Pt3Rh/Rh(111) (ε = +2%) by our DFT code (PBE) → d-band centre -2.55 eV, lowest exchange energy with the second layer 0.31 eV, height of OH above the scaling line 0.06 eV, overpotential of oxygen reduction 0.895 V, overpotential of hydrogen evolution 0.19 V
Ru(0001) with a surface layer of Rh3Ni (T = 250 °C, strain = −1.7%) by VASP (RPBE) → d-band centre -1.86 eV, lowest exchange energy with the second layer 0.28 eV, CO adsorption energy -1.47 eV, C-O stretch of atop CO 2032 cm⁻¹
Pt(111) with a surface layer of Pt3Sn (T = 160 °C, strain = +1.8%) by VASP (RPBE) → d-band centre -2.02 eV, lowest exchange energy with the second layer 0.21 eV, M-CO stretch of atop CO 491 cm⁻¹, desorption temperature 373 K, CO coverage 0.27 ML
Au/Pt(111) surface strained by +1% by our DFT code (PBE) → d-band centre -3.35 eV, lowest exchange energy with the second layer 0.17 eV, overpotential of oxygen reduction 0.734 V, dissolution potential 1.59 V
Ru-covered Ir(111) under a strain of +1% at 150 °C by VASP (RPBE) → d-band centre -1.39 eV, lowest exchange energy with the second layer -0.54 eV, M-CO stretch of atop CO 477 cm⁻¹, desorption temperature 504 K
Ir(111) with a surface layer of Pd3Rh (T = 50 °C, strain = +1.4%) by our DFT code (PBE) → d-band centre -2.28 eV, lowest exchange energy with the second layer 0.10 eV, CO adsorption energy -1.94 eV, M-CO stretch of atop CO 489 cm⁻¹, C-O stretch of atop CO 2019 cm⁻¹
Rh/Ru(0001) at +1.5% strain, 250 °C by VASP (RPBE) → d-band centre -1.83 eV, lowest exchange energy with the second layer 0.40 eV, CO adsorption energy -1.39 eV, C-O stretch of atop CO 2028 cm⁻¹
Rh/Ir(111) surface strained by +1% by VASP (RPBE) → d-band centre -1.77 eV, lowest exchange energy with the second layer -0.01 eV, overpotential of oxygen reduction 1.27 V, overpotential of hydrogen evolution 0.17 V, dissolution potential 0.813 V
Pd(111) with a surface layer of Pd3Au (T = 60 °C, strain = −2%) by VASP (RPBE) → d-band centre -1.61 eV, lowest exchange energy with the second layer 0.42 eV, CO adsorption energy -1.49 eV, CO coverage 0.50 ML
Ir3Ag/Ru(0001) surface by our DFT code (PBE) → d-band centre -2.14 eV, lowest exchange energy with the second layer 0.19 eV, overpotential of oxygen reduction 1.19 V, overpotential of hydrogen evolution 0.33 V
Pt/Pd/Ir(111) under −1.8% strain by RPBE → d-band centre -2.23 eV, lowest exchange energy with the second layer 0.06 eV, height of OH above the scaling line 0.23 eV
Au/Pd(111) surface strained by −1% by VASP (RPBE) → d-band centre -3.10 eV, lowest exchange energy with the second layer 0.19 eV, overpotential of oxygen reduction 0.896 V, dissolution potential 1.61 V